Calculations on YRu2GeP [I4mm] with HSE06 yield a formation energy of -1.1 eV/atom.

With vdW-DF2, we obtain for Mg6ZnAl [Cmmm] (Cmmm order) (remark: doubtful: it includes the strain energy of another functional's geometry) a formation energy of 0.0 eV/atom.

Calculations on MgHf2N [R3m] with PBEsol yield a formation energy of -1.0 eV/atom.

With r2SCAN, we obtain for Cs2Rh2NiS4 [Cmme] a formation energy of -0.9 eV/atom.

With PBEsol, we obtain for Ge7S6Se [R-3] a formation energy of -0.3 eV/atom.

With r2SCAN+rVV10, we obtain for Sc4RhCo2Ag [R-3m] (remark: doubtful: it includes the strain energy of another functional's geometry) a formation energy of -0.4 eV/atom.

With HSE06, we obtain for TiN [F-43m] (remark: doubtful: it includes the strain energy of another functional's geometry) a formation energy of -1.6 eV/atom. Experimentally, TiN (Fm-3m) has a formation enthalpy of -334.4 kJ/mol (298 K).

With PBEsol, we obtain for CsRbOsO4 [I-4] a formation energy of -1.4 eV/atom.

Calculations on CrFeAl [I4mm] with SevenNet-l3i5 (machine-learned potential) (remark: doubtful: it relaxed to a cell whose proportions differ from the given one's by over 8%) yield a formation energy of -0.2 eV/atom.

With rVV10, we obtain for ZrCu4Al8 [I4/mmm] a formation energy of -0.2 eV/atom.

With r2SCAN, we obtain for Mg2Hg2SSe3 [R3m] a formation energy of -0.9 eV/atom.

With PBEsol, we obtain for YTaBi2O8 [Immm] a formation energy of -2.1 eV/atom.

Calculations on Mg5Hg3 [Cmmm] with LAK (remark: doubtful: it includes the strain energy of another functional's geometry) yield a formation energy of 0.1 eV/atom. Experimentally, Mg5Hg3 (P63/mcm) has a formation enthalpy of -217 kJ/mol (298 K, Knudsen effusion mass spectrometry).

With rVV10, we obtain for ZrPt4Se8Te2 [P3m1] a formation energy of -0.5 eV/atom.

With PET-OMAD-S (machine-learned potential), we obtain for Hf3Zr2N5 [C2/m] a formation energy of -2.0 eV/atom.

With r2SCAN, we obtain for Fe6Al2N [P4/mmm] (remark: doubtful) a formation energy of -0.2 eV/atom.

Calculations on RhAu3Cu4 [I4/mmm] with HSE06 yield a formation energy of -0.1 eV/atom.

With LDA, we obtain for TiIrGa [P6_3/mmc] (remark: doubtful: it includes the strain energy of another functional's geometry) a formation energy of -0.7 eV/atom.

Calculations on CsRb2Ag3As2 [R-3m] with HSE06 yield a formation energy of -0.4 eV/atom.

Calculations on Ru7Ni [Pmmm] with HSE06 (remark: doubtful: it includes the strain energy of another functional's geometry) yield a formation energy of 0.2 eV/atom.

Calculations on Hf2TaVS8 [P3m1] with r2SCAN (remark: doubtful: it includes the strain energy of another functional's geometry) yield a formation energy of -1.4 eV/atom.

With PBEsol, we obtain for MnP-type RuP a formation energy of -0.6 eV/atom.

With r2SCAN, we obtain for HgMoO4 [C2/c] a formation energy of -1.6 eV/atom.

Calculations on MgHg3S3Te [P3m1] with PBEsol yield a formation energy of -0.4 eV/atom.